Formula & Space group & System & Method & Remark & Result \\
\hline
amorphous InGaZnO_x (In/Ga/Zn molar ratio 2/1/3) & - & O atom (bonded to 2 In and 2 Zn; 3.20 Å from the defect) at an O vacancy with one H 3.6 Å away (charge -1; as H on metal; the missing O was bonded to 1 In, 2 Ga and 1 Zn; the metals nearest to the vacant site are Ga at 1.3 Å, In at 1.7 Å, Zn at 2.7 Å, Ga at 3.1 Å and Zn at 3.3 Å) & r2SCAN & such values missed their lab check; a learned potential made the glass; metals trap two of the electrons, and in HSE06 such forms are almost never as stable as charge +1 & NQCC C_Q for ¹⁷O 2.96 MHz; η$_Q$ 0.59 \\
zirconium trialuminide & I4/mmm & V$_{Zr}$-F$_{i}$ complex, Strukturbericht D0_23 & r2SCAN & not checked against measurements & E$_f$ − E$_f$,min for F sites, Al-rich limit bounded by zero native defect formation energy 0.00 eV; E$_f$ − E$_f$,min for F sites, Zr-rich limit bounded by zero native defect formation energy 1.50 eV; formation energy relative to the most stable F site, at the midpoint of the chemical potential range 0.10 eV \\
the reaction H2* → 2 H* on Al-terminated Al3Ta(110) precovered with 8.6 CH3 per nm² & - & 1.4 nm² cell & harmonic transition-state theory on r2SCAN+rVV10//rev-vdW-DF2 & the same calculation in rev-vdW-DF2 missed its lab check on clean surfaces' barriers; the layer has a lower arrangement that the search missed; the saddle is mainly another motion than the bond's breaking & log10(k$_1$/s⁻¹), forward step, T = 200 °C 3.2; log10(k$_1$/s⁻¹), forward step, T = 300 °C 4.4; log10(k$_1$/s⁻¹), forward step, T = 400 °C 5.3; log10 of the unblocked reaction probability per gas-surface encounter at 300 °C (no blocking by the layer) -7.4 \\
initially bare (100) surface of NbN after replacing 2.6 N per nm² with 3 Cl each & - & reaction N(surface) + 3/2 Cl2(g) → 3 Cl(surface) + 1/2 N2(g), 0.78 nm² supercell & rev-vdW-DF2//r2SCAN+rVV10 & not checked against measurements & mean ΔE$_{rxn}$ from zero up to this coverage -4.93 eV \\
surface reaction CH$_2$C_ads → CHC_ads + H_ads on single-crystal Ir(100) & - & - & optB88-vdW//rev-vdW-DF2 & the same calculation in rev-vdW-DF2 missed its lab check & transition-state energy relative to the adsorbed reactant 0.44 eV \\
Bi substituting for Ti in amorphous Ti$_{35}$Al$_{15}$N$_{50}$ & - & site-averaged & PBEsol on r2SCAN geometries & not checked against measurements; a learned potential made the glass; some hops don't start from their lowest state; some hops differ from the host atom's; only 1 site gave a value; sites were chosen for an easy hop of the host's atom & energy gained on bringing a Ti vacancy from far away to a neighbouring site 0.62 eV; E$_a$(vacancy hop) − E$_a$(Ti self-hop), from barrier difference minus vacancy binding -1.24 eV \\
gas-phase dissociative electron attachment e⁻ + As(SMe)3 → As(SMe)2⁻ + SMe & - & - & B2GP-PLYP-D3(BJ)//ωB97X-D3(BJ) & not checked against measurements & thermochemical threshold at 0 K 0.74 eV \\
reaction Co(iPr-amd)2* + H* → Co(iPr-amd)* + HiPr-amd* on Co/Si-terminated CoSi(100) precovered with 10.2 H per nm² & - & 1.56 nm² cell, HiPr-amd: N,N'-diisopropylacetamidine, iPr-amd: N,N'-diisopropylacetamidinate & harmonic transition-state theory on r2SCAN+rVV10//rev-vdW-DF2 & the same calculation in rev-vdW-DF2 missed its lab check on clean surfaces' barriers; the energy of spin polarization is rev-vdW-DF2's; close to its periodic image, so may depend on the cell's size; the barrier may be far too high, as the path may not begin at the reactant's lowest pose; the slab's lower magnetic state isn't used; may be too fast, as any rise to the separated fragments isn't counted & log10 of the site-normalized forward rate constant in s⁻¹ at unit coverages, 200 °C -2.5; log10 of the site-normalized forward rate constant in s⁻¹ at unit coverages, 300 °C 0.4; log10 of the site-normalized forward rate constant in s⁻¹ at unit coverages, 400 °C 2.4 \\
(112)[1-10] symmetric tilt grain boundary in C11b MoSi2 & - & tensile test normal to the boundary, 0 K, zero in-plane strain, 42-site bicrystal, min. width 4.5 Å, GB separation 14 Å, 450 eV cutoff, strain defined on the clean bicrystal length & r2SCAN & - & distance between the Mo-Si neighbours that the load stretches most (at the highest stress) 3.25 Å; maximum cavity radius at peak stress, measured to the closest nucleus 2.5 angstrom; largest lateral slip between neighbouring atoms at the highest stress 0.2 angstrom \\
(101) face of low cristobalite (SiO$_2$) bearing 4.9 F atoms per nm² & - & etch step (*O)2SiF2 + CF3(g) → (*O)SiF2(CF3) + *O• (CF3• breaking the Si-O back bond, from the Si side; once the site has reacted with 1 HF), cell area 1.63 nm² & HSE06-D3(BJ)//r2SCAN+rVV10 with a ωB97M-V cluster correction & r2SCAN+rVV10 missed its lab check on barriers; a lower path may exist; its electronic state is in doubt; semilocal DFT tends to lower or remove radicals' barriers & activation energy from the adsorbed state 2.75 eV; transition state energy E$_{TS}$ referenced to the free reactants 2.60 eV; reverse activation barrier 0.41 eV; overall barrier height (largest energy of any state relative to any preceding state) 2.75 eV \\
Ti(NMe2)4 adsorbed on fluorinated bixbyite In2O3(111), with 3.4 bridging F per nm² & - & not dissociated, surface concentration 0.56E14 cm-2 & ωB97M-V//r2SCAN+rVV10 & not checked against measurements; a bond of the surface opens & electronic adsorption energy ΔE$_{ads}$, exothermic negative -2.78 eV \\
purple plague & Fm-3m & freestanding (110) thin film (t = 1.49 nm), 7-atomic-layer film with current flowing along [1-10] at 300 K & RPBE on rescaled r2SCAN geometries & not checked against measurements & ballistic conductance per width G/W at -0.2 eV relative to the Fermi level 12.8 G₀/nm; ballistic conductance per width G/W at -0.1 eV relative to the Fermi level 12.9 G₀/nm; ballistic conductance per width G/W at +0.1 eV relative to the Fermi level 13.0 G₀/nm; ballistic conductance per width G/W at +0.2 eV relative to the Fermi level 12.0 G₀/nm \\
surface-hydroxylated m-HfO$_2$(-111) (2.3 OH_t and 2.3 OH_br per nm²) & - & C atom (bonded to 3 H and Zn) of intact adsorbed ZnMe2, adsorbed at an areal density of 0.76/nm² & PBEsol ΔSCF on r2SCAN+rVV10 geometries & not checked against measurements & core-level C 1s binding-energy shift (relative to C bonded to 3 H and Zn in gaseous ZnMe2) -1.17 eV \\
ordered Mg$_{0.5}$Zn$_{0.5}$Se & P-4m2 & point defect W$_{Mg}$, ordered alloy, at the chemical-potential limit that minimizes the defect formation energy, μ_W = 0 eV and μ_Mg = -2.03 eV referenced to the elements & r2SCAN+rVV10 with HSE06 band edges & the defect may not keep this charge in a larger cell; an unsure finite-size correction; not checked against measurements & energy of formation for net charge +4 with the electron chemical potential at the VBM 0.51 eV \\
α-AlF$_3$(01-12) with an added AlF$_3$ monomer & - & ligand transfer F* + AlCl(CH3)2 → Cl* + AlF(CH3)2, which hands Cl to the added Al atom (originally bonded to 5 F), 1.92 nm² supercell & transition-state theory on HSE06-D3(BJ)//r2SCAN+rVV10 & r2SCAN+rVV10 missed its lab check on barriers; a higher saddle may lie on the way; a more strongly bound state lies off this path; the barrier may be largely the molecule's release from another site; the products lie above the transition state & log10 of the unimolecular rate constant in s⁻¹ at 150 °C, adsorbed state to transition state -7.2; log10 of the unimolecular rate constant in s⁻¹ at 250 °C, adsorbed state to transition state -3.1; log10 of the unimolecular rate constant in s⁻¹ at 350 °C, adsorbed state to transition state -0.3 \\
copper & Fm-3m & substitutional-interstitial Ag-B pair (Ag on the Cu site), 108-atom host supercell & r2SCAN & - & distance between the silver and boron atoms in the most energetically favorable arrangement found 2.93 angstrom \\
tetragonal (P4mm) PbTiO$_3$(001) sandwiched between SrO-terminated SrRuO$_3$(001) electrodes under short-circuit conditions & - & 17 cation planes thick, ending in TiO2, cubic perovskite SrRuO3 strained to fit the film, abrupt single-domain model, with Nb in place of all the outermost cations at its top interface, polarized away from the top interface, at the interface that the polarization points away from & r2SCAN+rVV10 & not checked against measurements & surface density of contacts between the film's Nb and the electrode's O 6.6 per nm²; length of the shortest contact between niobium in the film and oxygen in the electrode 2.04 angstrom; avg. contact length, film Nb to electrode O 2.04 angstrom; surface density of contacts between the film's O and the electrode's Sr 26.6 per nm²; length of the shortest contact between oxygen in the film and strontium in the electrode 2.82 angstrom; avg. contact length, film O to electrode Sr 2.82 angstrom \\
Tm-substituted m-phase HfO$_2$ (P21/c) with a Tm cation fraction of 6.25% and a compensating O-vacancy fraction of 1.56% & - & 0 GPa, Hf$_{30}$Tm$_2$O$_{63}$ quasirandom supercell, single configuration & r2SCAN+rVV10 & - & ECN of Tm 6.3; mean bond distance of Tm to its bonded neighbours 2.218 angstrom; ECN of Hf 6.7; mean bond distance of Hf to its bonded neighbours 2.125 angstrom; ECN of O 3.4; mean bond distance of O to its bonded neighbours 2.130 angstrom \\
grain-boundary Cu in bcc W, S3 (112)[1-10] symmetric tilt boundary & - & areal solute density 1/0.74 nm⁻² & r2SCAN & only its sign was checked against measurements & Rice-Wang change in work of separation per solute atom, solute at its most stable site on either fracture surface (negative if embrittling) -1.25 eV; ΔW$_{sep}$ per unit area with the solute on its preferred fracture surface, at the most stable site -0.27 J/m2 \\
ZnF2(110) with one added ZnF2 unit & - & ligand transfer F* + HCl → Cl* + HF, which hands Cl to the added Zn atom (originally bonded to 5 F), 1.65 nm² cell & rev-vdW-DF2//r2SCAN+rVV10 & r2SCAN+rVV10 missed its lab check on barriers & activation energy from the adsorbed state 0.02 eV; apparent activation barrier relative to the separated reactants -0.57 eV; transition-state energy relative to the adsorbed products 0.32 eV \\
Ti on the Co site at the Σ9 (221)[1-10] symmetric tilt GB in CaF₂-type CoSi$_2$ & - & segregant areal density 0.79 nm^-2 & r2SCAN & - & smallest distance between an titanium atom and any silicon atom 2.53 angstrom; smallest distance between an titanium atom and any cobalt atom 2.71 angstrom; net Bader charge of the Ti solute atom 1.35 e; solute-induced expansion normal to the boundary (relative to the clean boundary) -0.04 angstrom \\
Si$_2$N$_2$O (amorphous) & - & reaction Si-O + H2S → Si-SH + H-O of one molecule with one Si-O bond, at one 1.63 Å bond picked for a low transition state and for a low product, with the attacked Si bonded to 3 O and 1 N, and the leaving O to 2 Si at an angle of 120° to the bond, with the molecule beside it, before it reacts & r2SCAN+rVV10 & a learned potential made the glass & r(Si_attacked–O_leaving) 1.67 angstrom; r(Si_attacked–S_molecule) 2.53 angstrom; separation between the incoming molecule's S and the transferred H 1.34 angstrom; separation between the departing oxygen and the hydrogen being transferred 2.45 angstrom \\
gaseous Zn(allyl) & - & name: (allyl)zinc & binary-encounter-Bethe (BEB) theory on G0W0 levels//ωB97X-D3(BJ) & not checked against measurements & energy of the electron-impact ionisation cross-section maximum 72 eV \\
rock-salt CaO with 4 Mg for Ca in 16 formula units & - & one quasi-random cell, stress-free, space group Cm, pseudocubic axes a ≤ b ≤ c, single domain at 0 K and fixed strain & PBEsol & not checked against measurements; seems to include a switch that may be irreversible & large-signal permittivity along c over ±1 MV/cm 48.6; field-induced polarisation along c at 1 MV/cm, stiffer sense 1.88 μC/cm²; stored energy per unit volume at 1 MV/cm applied along c in the stiffer sense 0.89 J/cm³; induced polarization at 1 MV/cm in the softer direction along the c axis 6.54 μC/cm²; ESD at 1 MV/cm (along c, softer polarity) 0.98 J/cm³ \\
the aqueous equilibrium [Sb(OH)6]⁻ + C2H5NO2 ⇌ [Sb(C2H4NO2)(OH)5]⁻ + H2O & - & ligand, in any protonation state: glycinate & r2SCAN-D4/SMD//B3LYP-D4 with 12 explicit outer waters & not checked against measurements, and ωB97M-V/SMD's mean absolute error on binding constants is 2.5 log units & logarithm of the equilibrium constant (log_10 K) at 25 °C -4.0 \\
Si$_3$Ge (P-4m2) doped with thallium to 3.8×10²⁰ cm⁻³ (1.04% of the silicon sites) & - & ordered alloy, periodic neutral dopants, 2Si+2Ge neighbor site, undoped r2SCAN lattice parameters, site sym. mm2, w/o SOC & TASK on r2SCAN geometries & not checked against measurements & calculated band gap of the pristine host 0.757 eV \\
CaF$_2$(111) & - & reaction Ca* + 2 F* + SiI4(g) → Ca vacancy + CaFI(g) + SiFI3(g) at a top Ca atom (originally bonded to 7 F), 1.52 nm² supercell & RPBE//r2SCAN+rVV10 & r2SCAN+rVV10 missed its lab check on which materials etch & overall reaction energy per atom removed 3.97 eV \\
wet-etch step in which H$_3$PO$_4$ in water breaks the Si-O bond of the SiO$_2$ cluster model SiF$_3$-OSiH$_3$ & - & no explicit water beyond the model, etchant concentration 1 mol·L⁻¹, associative mechanism & LC-ωPBE-D3(BJ)/SMD//B3LYP-D4 & this method missed its lab check & largest free energy barrier at 25 °C measured from the reactants or any preceding minimum 58.3 kJ/mol; base-10 logarithm of the per-bond Eyring rate in s⁻¹ at 25 °C and an etchant concentration of 1 mol L⁻¹ 2.6 \\
α-quartz germanium dioxide & P3$_1$21 & V$_{O}$-mediated S$_{O}$ diffusion, path: the lowest for long-range travel along one line, charge +2 & DD-r2SCAN & a rival form or path lies close; depends on the cell's size; not checked against measurements & lowest eigenvalue of the saddle-point elastic dipole tensor relative to the orientation-averaged ground state (positive for lattice expansion) -19.9 eV; middle eigenvalue of ΔP = P$_{saddle}$ − ⟨P$_{ground}$ state⟩, with ⟨ ⟩ the average over orientations (positive for lattice expansion) 1.2 eV; highest principal value of the activation elastic dipole tensor (saddle point minus orientation-averaged ground state, positive for expansion) 8.0 eV \\
Ti–N bond cleavage in Ti(OH)$_3$-NHTi(OH)$_3$ (a cluster model of an oxidized titanium nitride surface) by HBr in aqueous solution & - & route starting with metal binding of the new group, in 1 M pre-associated etchant with 3 extra explicit solvent waters & r2SCAN-D4/SMD//B3LYP-D4 & this method missed its lab check; no saddle was found, so a constrained structure stands in for it; includes the metal's uptake of water; the metal may hold too few waters; forms with a further bridge, which can be much lower, were left out & ΔG of TS2 vs. separated reactants (Ti–N cleavage, 25 °C) -25.9 kJ/mol \\
gas-phase ion-pair formation e⁻ + As(OH)(OiPr)2 → As(OiPr)2⁺ + OH⁻ + e⁻ & - & - & B2GP-PLYP-D3(BJ)//ωB97X-D3(BJ) & not checked against measurements & thermochemical threshold at 0 K 8.62 eV \\
polar Pca2₁ ZrO$_2$ with cation-site fractions of 12.5% Sc and 6.25% Mo & - & fully relaxed, one Zr$_{26}$Sc$_4$Mo$_2$O$_{64}$ SQS, uniform shift-across (SA) switching path through Pbcm, O passing through the cation planes & HSE06 on r2SCAN+rVV10 geometries & not checked against measurements & polarization switching barrier 177.6 meV per formula unit \\